Computed values

PBEsol gives Ga4 La1 Rh1 Si2 (P4/mmm, No. 123) a volume of 17.9 Å³ per atom.